[PBEsol+DMFT] layered hexagonal MgMoN2, Mn replacing Mg, Mn doping level: 25%: largest lasting moment of a d shell in the paramagnet = 4.655 μB, largest instantaneous moment of a d shell = 4.692 μB
[r²SCAN] MoTa2Ti6(11-20) surface (space group P-3), thickness t = 7.8 Å: density of states within about 0.2 eV of the Fermi level = 1.249 states/eV per atom
[LAK] Ti3Al (space group P63/mmc), (10-10) surface, 4.9 Å film: work function = 3.72 eV
[MACE-MPA-0 (machine-learned potential)] Au2Zr(100) surface (space group I4/mmm), thickness t = 7.1 Å: surface energy = 1.50 J/m2